RPBE//r2SCAN+rVV10 gives the etch step (*O)3SiF + HF(g) + iPrOH(g) → (*O)2SiF2 + *OH + CH3(CH(CH3)(OH))(g) (HF breaking the Si-O back bond, with iPrOH as the proton's relay) on (101) surface of α-cristobalite SiO2 with a single-silanol density of 4.9 nm⁻² (1.63 nm² slab model) (remark: r2SCAN+rVV10 missed its lab check on barriers; a better way to the gas may need less; a higher saddle may lie on the way; a lower path may exist) an overall activation energy (maximum energy rise from any state to any later state, desorption included) of 1.86 eV.